Ir(cyclo[CH2CHCHCHCHCH])(MeCp) adsorbed on Ir(211); rev-vdW-DF2 (remark: this method missed its lab check; a pose with a barely broken bond is lower; some starts fell apart, so it may be short-lived); energy of formation from Ir(s), CH4(g) and H2(g): 8.20 eV
atomic C adsorbed on Ru(0001) precovered with 5.9 I per nm², 1.02 nm² cell; r2SCAN+rVV10//rev-vdW-DF2 (remark: the same calculation in rev-vdW-DF2 missed its lab check on clean surfaces); formation energy ΔE_f with respect to gaseous CH4 and H2: 1.86 eV; weakening of adsorption relative to the clean surface (positive if weaker): 0.73 eV
CC(O)CC(CF2)O adsorbed on Al-terminated theta-CuAl2(001); rev-vdW-DF2 (remark: this method missed its lab check; the surface itself rearranges); formation energy (gas-phase reference states: CH4, H2O, HF, H2): 7.55 eV
CH2CHCH2 adsorbed on RhSi(011) (MnP type, b < a < c setting) with Si termination; RPBE//rev-vdW-DF2 (remark: the same calculation in rev-vdW-DF2 missed its lab check); formation energy ΔE_f with respect to gaseous CH4 and H2: 3.05 eV
adsorbed Mo(HBr)(NH2)Br3 on β-phase Mo2N(001) with a mixed Mo–N termination; rev-vdW-DF2 (remark: this method missed its lab check; some starts fell apart, so it may be short-lived); energy of formation from Mo(s), HBr(g), NH3(g) and H2(g): -6.61 eV
Al(acac)(CH3) adsorbate on the (111) facet of copper, acac: acetylacetonate; r2SCAN+rVV10//rev-vdW-DF2 (remark: the same calculation in rev-vdW-DF2 missed its lab check); energy of formation from Al(s), CH4(g), H2O(g) and H2(g): 3.38 eV
O-O dimer formed by self-trapped holes (peroxide, defect charge +2) in an amorphous oxide with cation ratio In:Ga:Zn = 1:3:6, on atoms within a few Å of an O site at the top of the valence band, originally bonded to Zn at 1.95 Å, Zn at 1.96 Å, Zn at 2.04 Å, Zn at 2.06 Å, Fermi level at the conduction band minimum, against the perfect film; HSE06 (relaxed in HSE06) (remark: a learned potential made the glass; not checked against measurements, and a related check on crystals missed; one site in one model); ΔE_f (charge +2): 4.36 eV
CH3CHCHC adsorbed on the Ni/Si-terminated NiSi(111) surface; RPBE//rev-vdW-DF2 (remark: the same calculation in rev-vdW-DF2 missed its lab check); formation energy ΔE_f with respect to gaseous CH4 and H2: 4.88 eV
SiH2* on Si-terminated t-WSi2(112); r2SCAN+rVV10//rev-vdW-DF2 (remark: the same calculation in rev-vdW-DF2 missed its lab check); formation energy ΔE_f with respect to gaseous SiH4 and H2: -0.78 eV
interstitial N2 molecule in 10:1:1 amorphous In-Ga-Zn oxide (ratio In:Ga:Zn), void-adjacent site where it sits as molecular N2 in charge state 0, one N bonded to Zn at 2.26 Å and the other to no metal, E_F at the CBM, relative to N2 gas; DFT-HSE06 (remark: a learned potential made the glass; not checked against measurements; without dispersion; one site in one model); ΔE_f (charge 0): 0.76 eV
MoO(CH3)Cl3 adsorbed on Mo(321); RPBE//rev-vdW-DF2 (remark: the same calculation in rev-vdW-DF2 missed its lab check; some starts fell apart, so it may be short-lived); formation energy relative to Mo(s), CH4(g), HCl(g), H2O(g) and H2(g): -3.85 eV
N_O defect in melt-quenched amorphous InGaZnO4 (quench rate: 3 K/ps), E_F at CBM, vs. ½N2 and ½O2, original O-site coordination: 1 Zn (1.99 Å) + 2 In (2.03, 2.05 Å); HSE06 (relaxed in HSE06) (remark: a learned potential made the glass; not checked against measurements, and a related check on crystals missed; one site in one model); ΔE_f (charge +1): 5.78 eV; ΔE_f (charge 0): 4.63 eV; ΔE_f (charge -1): 3.76 eV